- hexagonal Ti4GaN3 (P63/mmc, No. 194): a learned potential, quasi-harmonic to first order, on a structure that the potential relaxed and DFT didn't direction-averaged linear CTE at room temperature (MLIP) 6.9 ×10⁻⁶ K⁻¹, average linear CTE (300–1000 K, MLIP) 8.3 ×10⁻⁶ K⁻¹, MLIP-predicted mode-averaged Gruneisen parameter at room temperature 1.55, (∂P/∂T)_V at room temperature from a machine-learned interatomic potential 4.35 MPa/K, lattice thermal expansion coefficient (1/a)(da/dT) at room temperature with an ML potential 6.9 ×10⁻⁶ K⁻¹, coefficient of thermal expansion in the b direction at room temperature calculated with a machine learning interatomic potential 6.9 ×10⁻⁶ K⁻¹
- orthorhombic copper antimony ditelluride (Pnma, No. 62): r2SCAN+rVV10 crystal density 6.40 g/cc, energy above the convex hull of competing phases 22 meV/atom, cohesive energy 3.07 eV/atom
- cubic MnTc2Si (Fm-3m, No. 225): Meep, on r2SCAN extinction ratio of the wire-grid polariser at a wavelength of 365 nm 38.2 dB, optical transmission through the wire-grid polarizer (WGP) at 365 nm 67 %
- Ba4SrHf5O15 (R-3m): r2SCAN formation energy per atom -3.64 eV/atom
- beta-NaFeO2-type magnesium silicon nitride: r2SCAN volume per atom 10.6 A^3/atom
- monoclinic Ta2Zn3O8 (C2/c, No. 15): r2SCAN formation energy per atom -2.44 eV/atom
- monoclinic nickel tungstate (P2/c, No. 13): r2SCAN phonon mean free path at 50% cumulative lattice thermal conductivity at room temperature (BTE, r2SCAN) 41.0 nm, four-phonon scattering fraction for heat-carrying modes at room temperature from the Boltzmann transport equation with r2SCAN 3.9 %, r2SCAN gain in phonon thermal conductivity at room temperature with all elements monoisotopic 0.84 %
- monoclinic TaSc4N5 (C2/m, No. 12): linear response in r2SCAN electron-phonon coupling constant λ (r2SCAN) 0.50
- tetragonal scandium tellurate (P42/mnm, No. 136), temperature: 300, grain: 20: r2SCAN lattice contribution to the c-axis thermal conductivity at room temperature from Boltzmann transport theory at the r2SCAN level 18.80 W m-1 K-1
- triclinic nickel metavanadate: HSE06, on the structure from r2SCAN+U high-frequency relative permittivity 5.03
- monoclinic Ga2S3 (Cc): HSE06 theoretical energy gap 2.98 eV; vs observed: band gap = 3.2 eV
- LaSnO (P4/nmm): r2SCAN ⟨ε_2^inter⟩ (λ = 800–2500 nm) 10.0, volume-normalized absorption cross-section of a small spherical particle in water, averaged over λ = 700–1350 nm 4.5 μm² per μm³, volume-normalized absorption cross-section of a small spherical particle in water, averaged over λ = 400–700 nm 17.3 μm² per μm³
- hexagonal Ga2CoZr6 (P-62m, No. 189): r2SCAN largest atom-resolved magnetic moment 0.14 Bohr magnetons, magnetic polarization J 0.10 T, magnitude of the spin polarization at the Fermi level 11 %, E(lowest non-FM order) − E(FM) 5 meV per magnetic atom
- monoclinic Sr2SiS4 (P21, No. 4): r2SCAN modulus of rigidity (G) 19 GPa, Young's modulus E 49 GPa
- rhombohedral ordered ZnTe0.25S0.75 (R3m, No. 160): an optimally tuned hybrid with spin-orbit coupling theoretical energy gap 1.42 eV
- cubic Cu3AsS4(110) slab (P-43m, No. 215): r2SCAN WF 5.44 eV